First-principles data

bixbyite In2O3 [Ia-3], Zr on In's site next to a vacancy of In, charge -1, spin 1/2, on the In site with 6 O at a mean 2.18 Å and the In site with 6 O at a mean 2.19 Å, about C1 symmetry, nucleus: In with 6 O at 2.14 to 2.20 Å, 4.51 Å from the atom with the most spin; r²SCAN on HSE06 geometries (remark: this charge is never the stable one); e²Qq/h of ¹¹⁵In 140 MHz; site spin magnetisation (Voronoi-cell integration) 0.000 electrons
the reaction SiH2Cl2* → SiHCl2* + H* on Si-terminated Mo3Si(110) precovered with 14.8 F per nm², 1.35 nm² cell; harmonic transition-state theory on optB88-vdW//rev-vdW-DF2 (remark: the same calculation in rev-vdW-DF2 missed its lab check on clean surfaces' barriers; the surface itself rearranges; the layer rearranges into a higher form than its reference, and a lower one may exist; the layer rearranges into a lower form than its reference; the layer has a lower arrangement that the search missed; counts from the reactant's rearranged layer; may include a further rebuilding of the surface); log₁₀(k_−1/s⁻¹), reverse step, per site with θ = 1 for each reacting adsorbate, T = 300 °C -1.2
N replacing O, plus added H, near the interface of an amorphous Al2O3 layer on amorphous In3GaZn2O8, d_int = 6.9 Å (in a-In3GaZn2O8, from interface #1); hybrid DFT (HSE06) (remark: one site in one model; its depth differs with its charge; this method missed its lab check); isotropic 14N hyperfine parameter at the most spin-polarized atom in charge state +5 51.5 MHz
Pb2ZrTiO6 [R3m], interstitial Pd; hybrid DFT (HSE06) (remark: a lower state may be missing; less sure for a partly filled d or f shell; a charge may not be stable; the host's gap is unsure; this method missed its lab check); (3+/4+) CTL above the VBM 0.77 eV; (3+/4+) CTL below the CBM 3.15 eV; (2+/3+) CTL above the VBM 0.92 eV; (2+/3+) CTL below the CBM 3.00 eV